compound  space group  system  method  remark  result
pyrite-type PtP2  -  neutral vacancy on the P sublattice (V_P), calculated in a cell of 24 atoms  DFT (PBEsol)  -  mean radial displacement of the defect's first coordination shell (positive outward) -0.022 Å; max. displacement of host atoms 0.243 Å
ZnSiSb2  R3m  neutral Si-on-Sb antisite (Si_Sb) (next to 1 Si and 3 Zn), calculated in a cell of 28 atoms  DFT (PBE)  -  mean radial displacement of the defect's first coordination shell (positive outward) -0.214 Å; max. displacement of host atoms 0.231 Å
NiPd  P-6m2  neutral vacancy on the Ni sublattice (V_Ni), calculated in a cell of 36 atoms  DFT (PBEsol)  -  mean radial displacement of the defect's first coordination shell (positive outward) -0.007 Å; max. displacement of host atoms 0.073 Å
galena (PbS)  Fm-3m  neutral Pb vacancy, 32-atom cell  DFT (PBE)  -  mean radial displacement of the defect's first coordination shell (positive outward) 0.072 Å; max. displacement of host atoms 0.077 Å
Fe5Mn3  Im-3m  neutral vacancy on the Fe sublattice (V_Fe) (next to 8 Fe), calculated in a cell of 32 atoms  DFT (PBEsol)  -  mean radial displacement of the defect's first coordination shell (positive outward) -0.065 Å; max. displacement of host atoms 0.065 Å
Sc2YN3  Pmmm  neutral Sc-on-Y antisite (Sc_Y), calculated in a cell of 24 atoms  DFT (PBEsol)  -  mean radial displacement of the defect's first coordination shell (positive outward) -0.063 Å; max. displacement of host atoms 0.068 Å
AuSb2GaTe5  P3m1  neutral vacancy on the Ga sublattice (V_Ga), calculated in a cell of 36 atoms  rVV10  -  mean radial displacement of the defect's first coordination shell (positive outward) 0.004 Å; max. displacement of host atoms 0.316 Å
SnInAg9Sb  P4mm  neutral vacancy on the Ag sublattice (V_Ag) (next to 8 Ag and 4 Sb), calculated in a cell of 24 atoms  DFT (PBE)  -  mean radial displacement of the defect's first coordination shell (positive outward) -0.032 Å; max. displacement of host atoms 0.057 Å
SnSiGeO6  P1  neutral vacancy on the O sublattice (V_O) (site 6 of 6), calculated in a cell of 27 atoms  DFT (r2SCAN)  doubtful: the result may have an error that comes from the set-up or the analysis  mean radial displacement of the defect's first coordination shell (positive outward) -0.188 Å
TiHf2S6  C2/m  neutral Ti-on-Hf antisite (Ti_Hf), calculated in a cell of 27 atoms  r2SCAN+D3(BJ)  -  mean radial displacement of the defect's first coordination shell (positive outward) -0.077 Å; max. displacement of host atoms 0.080 Å
MoWP2Cl2  P3m1  neutral vacancy on the Cl sublattice (V_Cl) (next to 3 W), 24-atom simulation cell, +2.25% equibiaxial strain parallel to (0001)  PBE+D3(BJ)  -  mean radial displacement of the defect's first coordination shell (positive outward) -0.047 Å; max. displacement of host atoms 0.104 Å
Ge3Si2C  Cm  neutral C vacancy (next to 1 Ge and 3 Si), 36-atom cell  DFT (PBEsol)  -  mean radial displacement of the defect's first coordination shell (positive outward) -0.175 Å; max. displacement of host atoms 1.272 Å
cristobalite-like BAsO4  -  neutral As-on-B antisite (As_B), calculated in a cell of 30 atoms  DFT (PBE)  -  mean radial displacement of the defect's first coordination shell (positive outward) 0.314 Å; max. displacement of host atoms 0.795 Å
NaMgBO3  C2/c  neutral B vacancy, 36-atom cell  DFT (r2SCAN)  -  mean radial displacement of the defect's first coordination shell (positive outward) -0.053 Å; max. displacement of host atoms 0.516 Å
AlGa3P3As  R3m  neutral vacancy on the P sublattice (V_P) (site 2 of 3), calculated in a cell of 32 atoms  DFT (PBEsol)  -  mean radial displacement of the defect's first coordination shell (positive outward) -0.112 Å; max. displacement of host atoms 0.311 Å
MgGeN2  R-3m  neutral vacancy on the Mg sublattice (V_Mg), calculated in a cell of 28 atoms  DFT (PBEsol)  -  mean radial displacement of the defect's first coordination shell (positive outward) 0.069 Å; max. displacement of host atoms 0.069 Å